(010) C4H3KN2O4 surface in #15, terminated by O over H, from the bulk band edges
functional: hybrid DFT (HSE06)
ionization energy: 6.44 eV

(101) BaLa2O5Pd surface in #127, terminated by La over 2 O, from the bulk band edges
functional: DFT (r2SCAN)
electron affinity: 1.05 eV

BiMgSbSr2 in #36, carbon incorporated on the antimony sublattice
functional: r²SCAN+rVV10 with HSE06 band edges
emission bandwidth at 300 K for electron capture by a center of charge 0: 0.31 eV

BeCd3S4 in #121, lithium incorporated on the cadmium sublattice, 2a position with (x, y, z) = (0, 0, 0)
functional: r²SCAN with HSE06 band edges
number of unpaired spins in charge state +1: 0.00
number of unpaired spins in charge state 0: 1
number of unpaired spins in charge state -1: 0.00